DFT results

Calculations on a neutral Ca vacancy defect (13-fold site) in AgPd2Ca3 (P4/mmm) (24-atom cell, μ_i = μ_i(pure element)) with r2SCAN+SOC (remark: doubtful: it includes the strain energy of another functional's geometry) yield an energy of formation of 2.02 eV.
Calculations on neutral antisite Ag on the Cu sublattice (site 2 of 3) in Cu7Ag (Cmmm) (32-atom cell, Cu-rich growth conditions) with PBEsol yield an energy of formation of -0.03 eV.
Calculations on a neutral Ca vacancy defect in calcium diiodide (R-3m) (36-atom cell, I-rich growth conditions) with PBEsol+D3 (remark: doubtful: it includes the strain energy of another functional's geometry) yield an energy of formation of 0.82 eV.
With PBEsol, we obtain for a neutral Sc vacancy in Sc6BiO12 (R-3) (38-atom cell, from the pure elements) (remark: doubtful: this method may have relaxed the cell to another structure than the given one) an energy of formation of 14.29 eV.
Calculations on a neutral Se vacancy defect (site 6 of 7) in Re2W2SSe7 (P1) (24-atom cell, μ_i = μ_i(pure element)) with r2SCAN+rVV10 yield an energy of formation of 2.30 eV.
Calculations on a neutral Pu vacancy defect (4-fold site) in AlPu3 (P4mm) (32-atom cell, Al-rich growth conditions) with r2SCAN (remark: doubtful: it includes the strain energy of another functional's geometry) yield an energy of formation of 0.85 eV.
Calculations on a neutral Sn interstitial in Ca2MgPt4Sn3 (P-4m2) (30-atom cell, from the pure elements) with HSE06 (remark: doubtful: it includes the strain energy of another functional's geometry) yield an energy of formation of 2.31 eV.
Calculations on a neutral Se interstitial in ZnBa2Se3 (Pnma) (48-atom cell, μ_i = μ_i(pure element)) with HSE06 yield an energy of formation of 1.44 eV.